{"compound": "orthorhombic Er₃Cu₄Si₄", "space_group": "Immm, orthorhombic", "method": "r²SCAN", "unscreened Drude plasma energy [eV]": 3.22, "smallest principal Drude plasma energy ħω_p [eV]": 2.48, "lowest plasmon energy ħω_pl [eV]": 16.27, "fraction of incident sunlight absorbed by an opaque specimen [%]": 51, "T_lum (film thickness 10 nm) [%]": 26, "width of the hyperbolic frequency range [eV]": 0.00}
{"compound": "orthorhombic K₃Br₂F", "space_group": "Pnma, orthorhombic", "method": "r2SCAN+rVV10", "shortest K–F bond length [Å]": 2.45, "shortest K–Br bond length [Å]": 3.28}